the orthorhombic KInS(001) surface (Cmcm) (thickness t = 6.0 Å) was studied in LDA, where its valence band maximum below the vacuum level equals 4.10 eV.
Within OFR2, tetragonal ZrTiSi (I4/mmm) (remark: doubtful: it includes the strain energy of another functional's geometry) is found to have a formation enthalpy of -0.77 eV atom⁻¹.
A (100) surface slab of La3PtTe2 (thickness t ≈ 9 Å (ordered-cell indices), S substitution at the outermost Te sites) was studied in HSE06, where its theoretical bandgap equals 0.00 eV.
Within HSE12s, a neutral Mo vacancy in HfTa2MoC4 (I-4m2) (32-atom cell) is found to have a mean density of states in a window of roughly ±0.4 eV centred on E_F of 0.241 states/eV per atom.
Copper substituting for hafnium (13-fold site) in tetragonal Hf3Te2 (I4/mmm) (site fraction 1/15) was studied in r²SCAN, where its mean density of states in a window of roughly ±0.4 eV centred on E_F equals 0.510 states/eV per atom.
the orthorhombic NbRu3Ni2Al4(010) surface (Amm2) (thickness t = 4.2 Å) was studied in r²SCAN, where its work function φ equals 4.79 eV.
the tetragonal Hf4ZrFe5(110) surface (P4/mmm) (thickness t = 8.8 Å) was studied in GGA-PBEsol, where its net spin moment equals 0.23 μ_B/atom.
tetragonal Mg3Au2In (P4/mmm) was studied in r²SCAN (remark: doubtful), where its mean density of states in a window of roughly ±0.2 eV centred on E_F equals 0.303 states/eV per atom.
the tetragonal CaPd2InGa(100) surface (P4/nmm) (thickness t = 6.5 Å) was studied in GGA-PBEsol, where its surface energy γ equals 1.00 J/m^2.
Within optPBE-vdW, the (100) surface of Ta3Ge2 (P4/mbm) (13.6 Å film) is found to have a mean density of states in a window of roughly ±0.2 eV centred on E_F of 0.514 states/eV per atom.
Within HSE06, the monoclinic KGdPdO3(100) surface (C2/m) (thickness t = 6.3 Å) is found to have a net spin moment of 1.17 μ_B/atom.
Within HSEsol, the marcasite-type osmium ditelluride(010) surface (thickness t = 12.8 Å) is found to have a theoretical bandgap of 0.23 eV.